Simulation summary

[r2SCAN] non-crystalline InGaZnO₄, Ga atom (bonded to 5 O; 3.04 Å from the defect) at an O vacancy holding one H (charge -1; as H on metal; the missing O was bonded to 1 In, 1 Ga and 1 Zn; nearest metals In at 1.5 Å, Ga at 1.6 Å, Ga at 2.6 Å, Ga at 3.5 Å and Ga at 3.6 Å) (remark: not checked against measurements; a learned potential made the glass; the structure isn't a minimum in HSE06; metals trap two of the electrons, and in HSE06 such forms are almost never as stable as charge +1; without the cell's charged background, about 0.2 eV higher per unit of positive charge; with the core hole its sign may differ): initial-state Ga 1s core-level shift (CLS) from the mean Ga binding energy in the defect-free film = -0.04 eV, Ga 1s binding energy shift in the initial-state approximation, relative to the same atom without the defect = 0.04 eV
[rev-vdW-DF2] surface-bound Ru(c-C(CHCH₃)CHCHCHCH) on Ru (0001): net Bader charge of the adsorbate = -0.54 e, ΔΦ upon adsorption (1 adsorbate per 1.02 nm²) = -1.05 eV, highest harmonic vibrational frequency of the adsorbate = 3077 cm⁻¹
[r²SCAN+rVV10] α-cristobalite SiO2(101) with 4.9 single silanols per nm², band of the antisymmetric Si-Cl stretch of Cl bonded to Si (2 modes per cell) at the reacting site after the step O-H* + Si(nPr)Cl3 → O-SiCl3* + C3H8, 1.6 nm² cell (remark: such values missed their lab check in r2SCAN+rVV10; the product may have lower forms): intensity-weighted band centre (harmonic) = 611 cm⁻¹, harmonic wavenumber after deuteration (H → D) = 606 cm⁻¹
[transition-state theory on r²SCAN+rVV10] amorphous HfO₂ with 6.7 OH/nm², reaction HfCl4 → HfCl3* + Cl* at a full inhibitor layer of aniline (bound by aniline + OH* → C6H6N* + H2O; 4.2 per nm²), 1.19 nm² cell, gas at 10 Pa (remark: not checked against measurements; an unconfirmed saddle; one patch of a glass that a learned potential made; other bonds change too; the product can fall back, so it assumes a further step that takes 1 s; with estimated vibrations): common logarithm of the net per-site reaction rate in s⁻¹ at 150 °C, competition from other reactions ignored = -24.5, common logarithm of the net per-site reaction rate in s⁻¹ at 250 °C, competition from other reactions ignored = -22.4, common logarithm of the net per-site reaction rate in s⁻¹ at 350 °C, competition from other reactions ignored = -21.0